Computed values

Calculations on a Ga vacancy near the interface of SiO2 on GaN(1-100) (6.3 Å into the GaN from interface 1, at a site bonded to 4 N) with HISS (remark: one site in one model; the same calculation in HSE06 missed its lab check) yield a trap energy ET − EV for the 0/-1 transition, with respect to the GaN valence band of 1.72 eV, a trap energy ET − EV for the -1/-2 transition, with respect to the GaN valence band of 2.31 eV and a trap energy ET − EV for the -2/-3 transition, with respect to the GaN valence band of 2.84 eV.